We ran r2SCAN meta-GGA on ordered SrPd2Ga1.5Al0.5 (No. 115) and found that its volume is 19.9 Å³/atom.
We ran r2SCAN+rVV10 on Cs2Rb2KCuSb2 (No. 166) and found that its energy of formation is -0.48 eV/atom.
We ran r2SCAN+rVV10 on BiAlTeCl4 (No. 82) and found that its bulk over shear modulus is 2.53, its longitudinal sound speed is 2.60 km/s, its transverse sound speed is 1.32 km/s, its mean sound speed is 1.48 km/s, its Debye temperature is 141 K and its minimum lattice thermal conductivity is 0.30 W/(m K).
We ran r2SCAN+rVV10 on Rb2Eu2SbAs (P4mm) and found that its electron density of states mass is 1.0 m_e, its effective density of conduction states at 300 K is 2.6e+19 per cm³, its distance to the next conduction band of its spin is 0.07 eV, its distance to the conduction bottom of the other spin is 0.17 eV, its hole density of states mass is 36 m_e and its effective density of valence states at 300 K is 5.4e+21 per cm³.
When Ba3Sr2In2 (No. 166) is calculated with r2SCAN meta-GGA, the states at the Fermi level per eV per atom of its element (Ba 5d) is 0.51, the states at the Fermi level per eV per atom of its element (Sr 4d) is 0.55, the states at the Fermi level per eV per atom of its element (In 5s) is 0.019 and the states at the Fermi level per eV per atom of its element (In 5p) is 1.26.
When HfNb2Zn6 (No. 166) is calculated with r2SCAN meta-GGA, the volume is 15.6 Å³/atom.
We ran r2SCAN meta-GGA on tin-119 Mössbauer spectra of Au2AlSn (No. 11) and found that its isomer shift against CaSnO3 or SnO2 (Sn) is 2.61 mm/s, its quadrupole splitting (Sn) is -0.25 mm/s, its field gradient Vzz (Sn) is 2.73 ×10²¹ V/m² and its field gradient's asymmetry (Sn) is 0.82.
We ran r2SCAN meta-GGA on Ba2Pd4InGe (P-3m1) and found that its nearest neighbours (Pd–Ge) is 2.65 Å, its nearest neighbours (Pd–In) is 2.67 Å and its nearest neighbours (Ba–Pd) is 3.18 Å.
We ran r2SCAN meta-GGA on CaSnO3 (C2/c) and found that its nearest neighbours (Sn–O) is 2.04 Å and its nearest neighbours (Ca–O) is 2.32 Å.
When Li4HI5 (Cm) is calculated with r2SCAN+rVV10, the energy of formation is -1.06 eV/atom.
When Mg3Cd2O4(OH)2 (No. 164) is calculated with HSE06 hybrid DFT, the theoretical band gap is 3.49 eV.
We ran r2SCAN+rVV10 on C9H7Cl2NO (No. 2) and found that its nearest neighbours (H–O) is 1.00 Å, its nearest neighbours (H–N) is 1.05 Å, its nearest neighbours (C–H) is 1.08 Å, its nearest neighbours (C–N) is 1.33 Å, its nearest neighbours (C–O) is 1.33 Å and its nearest neighbours (C–C) is 1.37 Å.
We ran r2SCAN meta-GGA on LaYBiO2 (I4mm) and found that its field gradient Vzz (Bi) is -79.1 ×10²¹ V/m², its field gradient's asymmetry (Bi) is 0.00, its quadrupole coupling size (Bi) is 807 MHz, its highest NQR line (Bi) is 135 MHz, its field gradient Vzz (O) is -1.20 ×10²¹ V/m² and its field gradient's asymmetry (O) is 0.30.
We ran r2SCAN+U+rVV10 on Mn7Sb10O18Br8 (P-1) and found that its largest spin moment within a sphere is 4.21 μB.
We ran r2SCAN meta-GGA on Nd2MgSnO6 (P21/c) and found that its bulk over shear modulus is 1.97, its longitudinal sound speed is 6.16 km/s, its transverse sound speed is 3.39 km/s, its mean sound speed is 3.78 km/s, its Debye temperature is 483 K and its minimum lattice thermal conductivity is 1.3 W/(m K).
We ran r2SCAN meta-GGA on Ni2PtP (No. 63) and found that its shear modulus is 72.0 GPa, its Young's modulus is 196 GPa, its Poisson ratio is 0.36, its density is 12 g/cm³, its hydrostatic bulk modulus is 231 GPa and its universal anisotropy index is 0.21.
When ordered Mg0.8Zn0.2Se (No. 160) is calculated with r2SCAN with spin–orbit coupling, the valence spin splitting is 0.00 meV and the conduction spin splitting is 0.00 meV.
We ran r2SCAN meta-GGA on K2GeS6O21 (No. 147) and found that its mean electron mass is 2.90 m_e.
We ran r2SCAN meta-GGA on HfAgAu6 (No. 12) and found that its states at Fermi level with spin-orbit coupling is 0.38 per eV per atom.
We ran r2SCAN meta-GGA on ScZr2 (No. 12) and found that its nearest neighbours (Sc–Zr) is 3.14 Å and its nearest neighbours (Zr–Zr) is 3.16 Å.
When ScPtZn3 (No. 221) is calculated with r2SCAN meta-GGA, the plasma frequency is 3.12 eV, the rms Fermi velocity is 3.56 ×10⁵ m/s and the resistivity times mean free path is 20.4 ×10⁻¹⁶ Ω m².
We ran r2SCAN meta-GGA on Sc4SbSe2S (P2/m) and found that its elastic constant (C44) is 67.6 GPa, its elastic constant (C55) is 65.1 GPa, its elastic constant (C66) is 51.3 GPa, its elastic constant (C15) is -21.3 GPa, its elastic constant (C25) is 22.0 GPa and its elastic constant (C35) is 0.7 GPa.
We ran r2SCAN meta-GGA on CaNi5Sn3 (No. 63) and found that its unscreened plasma energy of free electrons is 3.12 eV, its least unscreened plasma energy over polarisations is 2.44 eV, its lowest plasmon is 14.46 eV, its plasmonic quality −ε1/ε2 at 633 nm is 0.27, its sunlight absorbed by an opaque piece is 42 % and its daylight through a 10 nm film is 34 %.
When PbCu2(AsO4)(OH)3·2H2O (No. 14) is calculated with r2SCAN+rVV10, the hole mass (at 26° from [10−1]) is 16 m_e.
When NaLiScF5 (C2/c) is calculated with HSE06 hybrid DFT, the theoretical band gap is 9.13 eV.
We ran r2SCAN+rVV10 on Ba8SbP4 (No. 12) and found that its mean Bader basin volume (Ba) is 41.9 Å³, its mean Bader basin volume (Sb) is 83.4 Å³ and its mean Bader basin volume (P) is 48.1 Å³.
We ran r2SCAN meta-GGA on Hf2BBi (R-3m) and found that its width of hyperbolic range is 0.00 eV and its mean interband ε2 from 800 to 2500 nm is 22.
We ran r2SCAN+rVV10 on Cs4Pm3TbSe8 (No. 166) and found that its hole mass (in the ab plane) is 0.54 m_e and its hole mass (along c) is 3.5 m_e.
We ran r2SCAN with spin–orbit coupling on Ca3YNi8 (No. 160) and found that its magnetic anisotropy constant is 0.0015 MJ/m³, its magnetic anisotropy energy is 0.0002 meV per magnetic atom and its spin magnetisation is 0.09 T.
When Hf4ZnC2Sb (No. 187) is calculated with r2SCAN meta-GGA, the nearest neighbours (Hf–C) is 2.28 Å, the nearest neighbours (Hf–Zn) is 2.95 Å and the nearest neighbours (Hf–Sb) is 3.00 Å.
We ran r2SCAN meta-GGA on NdNiSb2 (No. 129) and found that its plasma frequency is 3.73 eV, its rms Fermi velocity is 4.69 ×10⁵ m/s, its resistivity times mean free path is 18.4 ×10⁻¹⁶ Ω m², its lowest plasma frequency is 2.22 eV, its highest plasma frequency is 4.29 eV and its resistivity times mean free path along best axis is 14.4 ×10⁻¹⁶ Ω m².
We ran r2SCAN meta-GGA on HoCo2In (Pmma) and found that its electrons per atom (filled shells, Ho 5d) is 2.3, its band centre from the Fermi level (filled shells, Ho 5d) is -2.53 eV, its electrons per atom (filled shells, Co 3d) is 7.7, its band centre from the Fermi level (filled shells, Co 3d) is -2.75 eV, its electrons per atom (filled shells, In 5s) is 1.2 and its band centre from the Fermi level (filled shells, In 5s) is -6.25 eV.